Computed values

Calculations on a neutral N atom on Si's site in H-covered 4H-SiC(11-20) (1.07 nm² cell) with r²SCAN+rVV10 (remark: the dopant has lost some of that site's bonds) yield a ⟨d(N–host)⟩, layer 5 of 1.59 Å.
With r²SCAN+rVV10, we obtain for a neutral N atom on Ge's site in H-terminated Ge(110) (1.36 nm² cell) a mean N–host bond length with N in the top atomic layer of 2.05 Å, a mean N–host bond distance with N in the 2nd atomic layer of 2.09 Å, a mean N–host bond length d_avg at a site in the third atomic layer of 2.12 Å, an average N–host bond length in the fourth layer of 2.12 Å, a d_avg of the N–host bonds with N in atomic layer 6 of 2.13 Å and a d̄(N–host), top layer, without the site's H of 1.92 Å.